DFT results

crystal & space group & method & result \\
\hline
Zr$_2$AgIn & Pmm2 & r2SCAN meta-GGA & intrinsic resistivity at 300 K 50 uOhm cm \\
CuGa$_2$AsSeS & C222$_1$ & r2SCAN meta-GGA & average volume per atom 21 Å3/atom \\